Simulation summary

## Co4NiSi5 (P4/m, tetragonal), neutral antisite Si on the Co sublattice (SiCo), 30-atom cell
DFT-PBEsol results
density of states within about 0.4 eV of the Fermi level: 0.499 states/eV per atom
largest spin moment on one atom: 0.000 μB

## La2Pt3NiGa4 (P-4m2, tetragonal), neutral native Ga interstitial (Ga(i)), 30-atom cell
DFT-PBEsol results
density of states within about 0.4 eV of the Fermi level: 0.592 states/eV per atom

## TaV2W2Si10 (I4/mmm)
optB88-vdW results
density of states within about 0.4 eV of the Fermi level: 0.289 states/eV per atom

## Nb8N (P4_2/mnm, tetragonal)
DFT (LDA) results
density of states within about 0.4 eV of the Fermi level: 0.904 states/eV per atom

## WC-type zirconium monotelluride, substitutional Ta impurity at the Zr site (TaZr), 1 in 18
SG4 results
density of states within about 0.4 eV of the Fermi level: 0.360 states/eV per atom

## Mo2WAl3O12 (C2/m, monoclinic)
DFT (r2SCAN) results
remark: doubtful: the cells may differ in a second way, such as a distortion that only some of them made, so their differences needn't come from the stated change
density of states within about 0.4 eV of the Fermi level: 0.153 states/eV per atom
energy of mixing from WAlO4 and MoAlO4 in the Cmmm structure: -39.38 meV/atom

## Ga4Al4N7As (Cm, monoclinic), neutral Ga monovacancy (VGa) (site 1 of 4), 32-atom cell
hybrid DFT (HSE06) results
remark: doubtful: a missing or small moment may come from starting with too little spin, or none
density of states within about 0.4 eV of the Fermi level: 0.137 states/eV per atom

## Mg2Ir2Si (P4/mbm, tetragonal), neutral Mg monovacancy (VMg), 40-atom cell
optPBE-vdW results
density of states within about 0.4 eV of the Fermi level: 0.370 states/eV per atom

## Sn5Ge7 (Cm), Sb substituting for Sn (site 2 of 5), 1 in 10
hybrid DFT (HSE06) results
density of states within about 0.4 eV of the Fermi level: 0.175 states/eV per atom

## YbPdBi (F-43m, cubic), neutral native Yb interstitial (Yb(i)), 24-atom cell
HSE03 results
remark: doubtful
density of states within about 0.4 eV of the Fermi level: 1.016 states/eV per atom

## MgTaRu2 (Fm-3m), neutral Mg-on-Ta antisite, 32-atom cell
TASK results
density of states within about 0.4 eV of the Fermi level: 0.675 states/eV per atom

## Mg2LaZn4 (I4/mmm), neutral Mg vacancy, 28-atom cell
r2SCAN+rVV10 results
density of states within about 0.4 eV of the Fermi level: 0.422 states/eV per atom